First-principles data

GGA-PBEsol run on α-cristobalite SiO2(101) with 4.9 single silanols per nm², band of the O-H stretch of OH bonded to Hf and Si (one mode per cell) at the reacting site before the step Hf-O-H* + SiMe3(NMe2) → Hf-O-SiMe3* + HNMe2 (earlier: HfCl4 binds at O-H and loses Cl as HCl, then H2O replaces the grafted group's Cl with OH, releasing HCl (three times)), 1.6 nm² cell finished: mean length of the stretching bonds = 0.982 Å
rev-vdW-DF2 run on bare tetragonal SrTiO3(001), TiO2-ended, ordered monolayer of the phosphonic acid C18H39O3P (R-PO(OH)2 → RPO3H* + H*, R = octadecyl, H* on a surface anion), packing density 4.95 molecules/nm², 3 per supercell (remark: this kind of calculation missed its lab check) finished: monolayer thickness (from the uncoated surface's top atom to the molecules', not counting H) = 23.0 Å
HSE06 (relaxed in HSE06) run on fluorine substituting for oxygen in amorphous indium gallium zinc oxide (In:Ga:Zn = 2:3:1), EF = EC, with ½F2 and ½O2 as reference states (remark: a learned potential made the glass; not checked against measurements) finished: standard deviation over sites of the formation energy (charge +1) = 0.41 eV
DD-RSH-CAM run on wurtzite CdS, point defect Ca_Cd finished: distance from the Ca atom to its nearest neighbour, S (charge +2) = 2.59 Å, displacement of the Ca atom from the lattice site (charge +2) = 0.64 Å
PBEsol on HSE06 geometries run on monoclinic ZrO2 in P21/c, (Sr_Zr + F_O) complex, charge 0, spin 1/2, on the O site with 3 Zr at a mean 2.09 Å, about C1 symmetry, nucleus: Zr with 7 O at 2.05 to 2.25 Å, 3.12 Å from the atom with the most spin (remark: this charge is never the stable one) finished: quadrupole coupling eQVzz/h of ⁹¹Zr = -22.2 MHz, net spin on the atom (in its Voronoi cell) = -0.003 electrons
r2SCAN+rVV10 run on amorphous HfSiO4, reaction Si-O + NH3 → Si-NH2 + H-O of one molecule with one Si-O bond, at one 1.59 Å bond picked for a low transition state, with the attacked Si bonded to 4 O, and the leaving O to 1 Si and 1 Hf at an angle of 117° to the bond, before the molecule comes (remark: a learned potential made the glass) finished: Bader charge of the attacked Si = 3.24 e, Bader charge of the leaving O = -1.45 e
ωB97M-V//ωB97X-D3(BJ) run on the gas-phase abstraction Ru(acac)2(CO)2 + CH3 → Ru(CH3C(O)CHC(CH2)O)(acac)(CO)2 + CH4, acac: acetylacetonate (remark: this method missed its lab check on transition metals' reaction enthalpies) finished: reaction enthalpy at 298 K = -42.4 kJ/mol, Gibbs energy of reaction at 100 °C and 1 bar = -40.0 kJ/mol, Gibbs energy of reaction at 200 °C and 1 bar = -39.5 kJ/mol, Gibbs energy of reaction at 300 °C and 1 bar = -38.9 kJ/mol, Gibbs energy of reaction at 400 °C and 1 bar = -38.3 kJ/mol
PBE0-D3(BJ)//ωB97X-D3(BJ) run on the gas-phase protolysis SiF3OCH3 + CH3OH → SiF2(OCH3)2 + HF (remark: the same calculation in ωB97M-V missed its lab check on activation energies) finished: activation enthalpy at 298 K (from separated reactants, singlet path) = 73.6 kJ/mol
B3LYP-D4/C-PCM run on the second transition state in the aqueous cleavage of the Si-H bond of SiH(OH)2-H by OH⁻, 3 further explicit waters, etchant at 1 mol/L, associative path; at this point: Si-H breaks finished: Si-H distance (bond to the leaving group) = 2.121 Å, magnitude of the imaginary frequency = 269 cm-1
DD-RSH-CAM run on zinc-blende CdTe in F-43m, interstitial Au (remark: a lower state may be missing; this method missed its lab check) finished: highest stable charge = 1 e, lowest stable charge = 0.00 e
r²SCAN run on GaSb (F-43m) with Ge on 3.12% of the Ga sites (5.5×10²⁰ cm⁻³), periodic array of neutral dopants, at the undoped r2SCAN+rVV10 lattice, site symmetry -43m (remark: not checked against measurements) finished: mean nearest-neighbor distance of Ge = 2.690 Å, displacement of Ge from the lattice site = 0.00 Å, mean nearest-neighbor distance of the replaced atom in the undoped host = 2.643 Å
optB88-vdW//rev-vdW-DF2 run on elementary step *HN(CH3)2 → *N(CH3)2 + *H on the Ni/Si-terminated (010) facet of NiSi in the cell setting with b < a < c (remark: not checked against measurements) finished: reaction energy (each species adsorbed separately) = -0.24 eV